First-principles data

Formula & System & Method & Shortest distance from the molecule's Zn to an inhibitor's C [Å] & Height of the precursor's Zn above the undisturbed layer's top heavy atom [Å] & Net Bader charge of the adsorbed molecule [e] \\
\hline
clean Mo(110) & diethylzinc adsorbed on a full inhibitor layer of aniline (bound by aniline → C6H6N* + ½ H2; 2.6 per nm²), lateral cell area: 1.54 nm² & r2SCAN+rVV10 & 3.06 & 2.8 & -0.02 \\